CsRbTl2Cl6 (F-43m) / PET-OMat-S (machine-learned potential) (remark: doubtful: the cell and its end members may not have kept one structure) / mixing enthalpy with respect to Fm-3m CsTlCl3 and Fm-3m RbTlCl3 0.198 meV/atom